Calculated properties

With r2SCAN, we obtain for a neutral N vacancy in Sc2ZnN [Cmcm] (N-rich) a defect formation energy of 4.7 eV.

Calculations on a neutral nitrogen vacancy (V(N)) in SrHf2N3 [No. 164] (N-rich) with r2SCAN yield a defect formation energy of 4.0 eV.